DFT results

monoclinic In5Ga2Sn2 (space group C2/m) | r2SCAN meta-GGA | electrons per atom (filled shells, In 5s): 1.2 | band centre from the Fermi level (filled shells, In 5s): -4.80 eV | electrons per atom (filled shells, In 5p): 1.7 | band centre from the Fermi level (filled shells, In 5p): -3.67 eV | electrons per atom (filled shells, Ga 4s): 1.2 | band centre from the Fermi level (filled shells, Ga 4s): -6.16 eV
Cs3La2PaSe6 (space group C2/m) | r2SCAN+rVV10 | energy of formation: -1.9 eV per atom
Rb4ScPu3S8 (space group R-3m) | r2SCAN+rVV10 | mean Bader charge (Rb): 0.79 e | mean Bader charge (Sc): 1.90 e | mean Bader charge (Pu): 1.81 e | mean Bader charge (S): -1.32 e
K3USn2S6 (space group C2/m) | r2SCAN+rVV10 shifted to the HSE06 gap | computed onset above band gap: 0.24 eV | onset of direct absorption at 10 per μm: 2.34 eV | direct absorption at 589 nm: 5.4 per μm | efficiency of an ideal solar cell 0.5 μm thick by direct absorption: 21.5 %
ScFeRh2 (space group P4/mmm) | r2SCAN meta-GGA | reflectance (450 nm): 54 % | reflectance (550 nm): 52 % | reflectance (633 nm): 59 % | reflectance (650 nm): 59 %
tetragonal CeCo2Si2 (space group I4/mmm) | r2SCAN meta-GGA | width of hyperbolic range: 0.00 eV | mean interband ε2 from 800 to 2500 nm: 30
rhombohedral YNi3Al9 (space group R32) | r2SCAN meta-GGA | mean interband ε2 from 800 to 2500 nm: 18
tetragonal TaNb4W4 (space group I4/mmm) | r2SCAN meta-GGA | plasma frequency: 6.25 eV | rms Fermi velocity: 6.11 ×10⁵ m/s | resistivity times mean free path: 8.23 ×10⁻¹⁶ Ω m² | lowest plasma frequency: 5.62 eV | highest plasma frequency: 7.36 eV | resistivity times mean free path along best axis: 6.08 ×10⁻¹⁶ Ω m²
Pb2I3Br (space group P63mc) | r2SCAN+rVV10 shifted to the HSE06 gap | refractive index at 589 nm (across c): 2.60 | refractive index at 589 nm (along c): 2.53
TbNi2Sb2 (space group P4/nmm) | r2SCAN meta-GGA | interband ε2 (3 eV): 11 | interband ε2 (5 eV): 8.1
LuGaO3 (space group P63/mmc) | r2SCAN meta-GGA | field gradient Vzz (Lu): 23.6 ×10²¹ V/m² | field gradient's asymmetry (Lu): 0.00 | quadrupole coupling size (Lu): 1992 MHz | highest NQR line (Lu): 427 MHz | field gradient Vzz (Ga): -9.15 ×10²¹ V/m² | field gradient's asymmetry (Ga): 0.00
monoclinic Ba2Rh2In (space group C2/c) | r2SCAN meta-GGA | unscreened plasma energy of free electrons: 2.60 eV | least unscreened plasma energy over polarisations: 2.01 eV | lowest plasmon: 10.09 eV | sunlight absorbed by an opaque piece: 48 % | daylight through a 10 nm film: 27 % | width of hyperbolic range: 0.00 eV
tetragonal Cs3Au2Br7 (space group I4/mmm) | r2SCAN+rVV10 | plasma frequency: 2.74 eV | rms Fermi velocity: 8.62 ×10⁵ m/s | resistivity times mean free path: 56.7 ×10⁻¹⁶ Ω m² | lowest plasma frequency: 0.19 eV | highest plasma frequency: 3.35 eV | resistivity times mean free path along best axis: 37.9 ×10⁻¹⁶ Ω m²
orthorhombic CaBi2S4 (space group Pnma) | r2SCAN+rVV10 | mean Bader basin volume (Ca): 13.9 Å³ | mean Bader basin volume (Bi): 22.1 Å³ | mean Bader basin volume (S): 29.4 Å³
HfAg4Zn5 (space group P4/mmm) | r2SCAN meta-GGA | interband ε2 (0.5 eV): 93 | interband ε2 (0.75 eV): 70 | interband ε2 (1 eV): 52 | interband ε2 (1.25 eV): 25 | interband ε2 (1.5 eV): 15 | interband ε2 (2 eV): 6.7
rhombohedral MgGe(SO4)3 (space group R3c) | r2SCAN shifted to the HSE06 gap | refractive index at 589 nm (across c): 1.60 | refractive index at 589 nm (along c): 1.61